Computed values

1. substrate-free HfO<sub>2</sub> film with a thickness of 5 cation layers, cut parallel to the (111) plane of the polar Pca21 crystal, polar axis c, at -3% biaxial strain, with 1 × (OH⁻ added on the positive face and H⁺ added on the negative face) per 42 Å² cell: PBEsol on r2SCAN+rVV10 geometries (remark: not checked against measurements; sensitive to the arrangement of H) vacuum level at the polarization's positive face minus that at its negative face 0.05 eV
2. a free-standing (101) film of 8 cation layers cut from polar orthorhombic (Pca21) Hf0.5Zr0.5O2, polar axis c, Hf and Zr in alternate planes, with 2 × (OH⁻ added on the positive face and H⁺ added on the negative face) per 37 Å² cell: LDA on r2SCAN+rVV10 geometries (remark: not checked against measurements; it may have no barrier to the lower form; sensitive to the arrangement of H; only metastable) vacuum level at the polarization's positive face minus that at its negative face 0.36 eV
3. substrate-free ZrO<sub>2</sub> film with a thickness of 8 cation layers, cut parallel to the (011) plane of the polar Pca21 crystal, polar axis c, 1×2 cell, with 3 × (OH⁻ added on the positive face and H⁺ added on the negative face) per 76 Å² cell: r2SCAN on r2SCAN+rVV10 geometries (remark: not checked against measurements; it may have no barrier to the lower form; sensitive to the arrangement of H; only metastable) vacuum level at the polarization's positive face minus that at its negative face -0.03 eV
4. unsupported w-GaN(0001) film (P6_3mc, 6 cation layers), bare: PBEsol on r2SCAN+rVV10 geometries (remark: not checked against measurements; unsure, as the film's gap is nearly or fully closed in r2SCAN+rVV10) vacuum level at the polarization's positive face minus that at its negative face -2.33 eV